DFT results

Task: estimate the r2SCAN with half a core hole result for an O atom (neighbours Ga at 1.96 Å (which has 5 O), Zn at 2.00 Å (4 O), In at 2.03 Å (5 O)) in amorphous InGaZnO4 of low density (5.24 g/cm³) (defect-free, quenched sample 2, 1 eV broadening, energy scale calibrated to ZnO's measured peak) (remark: not checked against measurements; a learned potential made the glass).
Answer: cross section at the 1st of 3 maxima in the O K-edge NEXAFS spectrum 0.71 Mb, cross section at the 2nd of 3 maxima in the O K-edge NEXAFS 0.99 Mb and oxygen K-edge X-ray absorption cross section at peak 3 of 3 0.92 Mb